Calculated properties

| crystal | case | method | remark | result |
|---|---|---|---|---|
| clean AlN(10-10) with adsorbed NH3 | non-dissociative adsorption, θ = 1.08 nm⁻² | r²SCAN+rVV10 | - | min. d(N–Al), adsorbate N to surface Al 1.99 Å; minimum H···N distance of the N–H···N hydrogen bonds donated by the adsorbate 1.86 Å; maximum change in N–H bond length upon adsorption 0.045 Å |
| Ta(NMe2)5 adsorbed on bare α-Al2O3(0001) | coverage 0.73 per nm², intact | r²SCAN+rVV10 | partly dissociated, with a bond stretched by over 18%; at best metastable, as a reacted form is lower in r2SCAN+rVV10 | min. d(N–Al), adsorbate N to surface Al 1.94 Å; maximum change in Ta–N bond length upon adsorption 0.417 Å; maximum change in C–N bond length upon adsorption 0.041 Å; maximum change in C–H bond length upon adsorption 0.017 Å |
| CH3N adsorbed on Al/Co-terminated CoAl(110) | - | rev-vdW-DF2 | - | minimum bond length from adsorbed-species nitrogen to surface aluminum 1.86 Å; minimum bond length from adsorbed-species nitrogen to surface cobalt 1.92 Å; C-H bond length of the adsorbed species 1.10 Å; C-N bond length of the adsorbed species 1.46 Å |
| EtNH2 adsorbed on bare NiAl(110) | non-dissociative adsorption, θ = 1.08 nm⁻² | vdW-DF2 | - | min. d(N–Al), adsorbate N to surface Al 2.14 Å |
| NH2/Al(111), clean surface | non-dissociative adsorption, θ = 0.91 nm⁻² | rev-vdW-DF2 | - | min. d(N–Al), adsorbate N to surface Al 2.01 Å |
| SiN on the Al-terminated (110) surface of Al3Ta | - | rev-vdW-DF2 | - | minimum bond length from adsorbed-species nitrogen to surface aluminum 1.89 Å; minimum bond length from adsorbed-species nitrogen to surface tantalum 2.33 Å; minimum bond length from adsorbed-species silicon to surface aluminum 2.55 Å; minimum bond length from adsorbed-species silicon to surface tantalum 2.84 Å; N-Si bond length of the adsorbed species 1.80 Å |